| Crystal | Case | Theory | Remark | Result |
|---|---|---|---|---|
| α-cristobalite SiO2(101) terminated by 4.9 non-geminal single silanol groups per nm² | reaction O-SiH(NMe2)2* + O3 → O-Si(NMe2)2(OOOH)* (oxidant's insertion; following O-H* + SiH(NMe2)3 → O-SiH(NMe2)2* + HNMe2; the grafted Si is bonded to one O of the surface), 1.63 nm² surface cell | r2SCAN+rVV10 | - | Bader net atomic charge on the reacting Si atom, transition state 3.00 e; Bader net atomic charge on the reacting H atom, transition state -0.28 e |
| amorphous InGaZnO4 of low density (5.53 g/cm³) | O atom (bonded to 2 In and 1 Ga; to 3 In and 1 Ga without the defect; 2.71 Å from the defect) at an O vacancy holding one H (charge -1; as H on metal; the missing O was bonded to 3 In and 1 Ga; nearest metals Ga at 1.9 Å, In at 2.6 Å, In at 2.7 Å, In at 3.1 Å and Ga at 3.2 Å) | HSE06 on r2SCAN geometries | such values missed their lab check; a learned potential made the glass; metals trap two of the electrons, and in HSE06 such forms are almost never as stable as charge +1; includes a lasting rearrangement of the glass | ¹⁷O NMR quadrupolar coupling parameter C_Q 5.67 MHz |